IrCo in P-6m2 by PBEsol+SOC -> density of states within about 0.2 eV of the Fermi level 1.380 states/eV per atom, largest spin moment on one atom 1.625 μB, largest orbital moment on one atom, in size 0.066 μB
monoclinic Nb2SnReSe8 in Cm, no. 8 by DFT-LDA (remark: doubtful: it includes the strain energy of another functional's geometry) -> energy of mixing from Nb3ReSe8 and Sn3ReSe8 in the Cm structure 29.24 meV/atom